DFT results

| compound | case | method | remark | NQCC C_Q for ¹⁷O [MHz] | quadrupolar asymmetry |
|---|---|---|---|---|---|
| low-density a-InGaZnO$_4$ (ρ = 5.24 g/cm³) | O atom (bonded to 2 Ga and 1 Zn; 2.88 Å from the defect) at an O vacancy (charge 0; the missing O was bonded to 1 Ga and 2 Zn; nearest metals Ga at 1.4 Å, Zn at 1.6 Å, Zn at 2.4 Å, Zn at 3.2 Å and In at 3.5 Å) | r2SCAN meta-GGA | such values missed their lab check; a learned potential made the glass | 4.72 | 0.51 |